First-principles data

According to DFT (LDA), monoclinic Al$_2$GaIn$_3$N$_6$ in Cm, #8 (remark: doubtful: it includes the strain energy of another functional's geometry) has a formation enthalpy of -0.72 eV atom⁻¹.
According to PW91, orthorhombic Co$_4$Pd in Immm, #71 has a density of states within about 0.2 eV of the Fermi energy of 1.091 states/eV per atom, a spin polarization ratio near the Fermi energy of -74.13 % and a largest local magnetic moment (spin contribution) of 1.796 Bohr magnetons.
According to DFT-PBEsol, hexagonal BrCo$_2$P(11-20) surface in P-6m2, #187 (film thickness 4.8 Å) has a surface energy per unit area of 0.75 J m⁻².
At the RPBE level, monoclinic CuF$_4$In in C2/m, #12 shows a theoretical energy gap between occupied and unoccupied states of 0.113 eV.
At the SevenNet-l3i5 (machine-learned potential) level, Fe2P-type GePt$_2$ shows a cell volume per atom of 15.9 Å³/atom.
According to DFT-PBEsol, β-Hg(110) surface (film thickness 13.4 Å) has a surface energy per unit area of 0.27 J m⁻².
At the DFT (r2SCAN) level, a neutral C vacancy in 2H-CSi (calculated in a cell of 36 atoms) (remark: doubtful) shows a net μ$_{spin}$ per cell of 2 Bohr magnetons.
At the DFT-PBE level, FeSi-type RuSi(001) surface (film thickness 9.4 Å) shows a surface energy per unit area of 2.22 J m⁻².